Compound; System; Functional; Remark; Result
Si(110) with a monolayer of H (one on each outermost Si atom); etch step (*Si)(*SiH)2SiH + H2(g) → (*Si)(*SiH)SiH2 + *SiH2 (H2 breaking the Si-Si chain bond), 1.25 nm² cell; transition-state theory on RPBE//r2SCAN+rVV10; r2SCAN+rVV10 missed its lab check on barriers; "common logarithm of the rate in s⁻¹ per empty site for crossing the barrier from the gas at 1 Torr and 25 °C -46.9; common logarithm of the rate in s⁻¹ per empty site for crossing the barrier from the gas at 1 Torr and 250 °C -24.9; common logarithm of the rate in s⁻¹ per empty site for crossing the barrier from the gas at 1 Torr and 600 °C -13.2"
OH-covered a-SiO₂ with 4.1 OH nm⁻²; "reaction O-Si(OEt)3* + H2O → O-Si(OH)(OEt)2* + EtOH (co-reactant's ligand exchange; following O-H* + Si(OEt)4 → O-Si(OEt)3* + EtOH; the grafted Si is bonded to one O of the surface), 1.45 nm² cell"; transition-state theory on RPBE//r2SCAN+rVV10; "r2SCAN+rVV10 missed its lab check on barriers; a higher saddle may lie on the way; a lower path may exist; one patch of a glass that a learned potential made"; "lg(r/s⁻¹) per free surface site, gas → TS, 1 Torr, 100 °C -13.5; lg(r/s⁻¹) per free surface site, gas → TS, 1 Torr, 200 °C -10.4; lg(r/s⁻¹) per free surface site, gas → TS, 1 Torr, 300 °C -8.4; lg(r/s⁻¹) per free surface site, gas → TS, 1 Torr, 400 °C -7.0"